| compound | case | method | remark | ΔE_elec of reaction [eV] | reaction Gibbs energy at 200 °C with all gaseous species at partial pressures of 1 bar [eV] | reaction Gibbs energy at 300 °C with all gaseous species at partial pressures of 1 bar [eV] | reaction Gibbs energy at 400 °C with all gaseous species at partial pressures of 1 bar [eV] |
|---|---|---|---|---|---|---|---|
| reaction Ru(EtCp)(dmpd)(g) + 14 O2(g) → Ru(s) + 14 CO2(g) + 10 H2(g) | dmpd: 2,4-dimethylpentadienyl | rev-vdW-DF2 | this method missed its lab check, putting depositions too far uphill | -54.27 | -60.60 | -61.62 | -62.68 |
| reaction RhCl(PF3)2(g) + 1/4 CH3OH(g) + 1/8 O2(g) → Rh(s) + 2 PF3(g) + 1/4 CO2(g) + HCl(g) | - | RPBE//rev-vdW-DF2 | this method missed its lab check, putting depositions too far uphill | -0.32 | -1.74 | -2.00 | -2.24 |
| reaction MoOCl4(g) + 3/2 N2H4(g) → Mo(s) + 3/2 N2(g) + 4 HCl(g) + H2O(g) | - | optB88-vdW//rev-vdW-DF2 | this method missed its lab check, putting depositions too far uphill | 0.65 | -2.50 | -3.04 | -3.59 |
| reaction IrF6(g) + (CH3)2NNH2(g) → Ir(s) + 2 HCN(g) + 6 HF(g) | - | optB88-vdW//rev-vdW-DF2 | this method missed its lab check, putting depositions too far uphill | -2.78 | -7.38 | -8.25 | -9.13 |